Within r²SCAN+rVV10, the reaction [C3H7O]* + MoO2Cl2 → Cl* + [C3H7O]MoO2Cl at a full inhibitor layer of isopropanol (bound by iPrOH + OH* → C3H7O* + H2O; 3.6 per nm²), less one molecule per cell, on amorphous Al2O3 with 7.2 OH per nm² (1.11 nm² cell) (remark: an unconfirmed saddle; one patch of a glass that a learned potential made; the slab has a lower form) is found to have a QTAIM charge of the reacting Al atom at the transition state of 2.57 e, a QTAIM charge of the reacting O atom at the transition state of -1.15 e, a QTAIM charge of the reacting Mo atom at the transition state of 2.56 e and a QTAIM charge of the reacting Cl atom at the transition state of -0.74 e.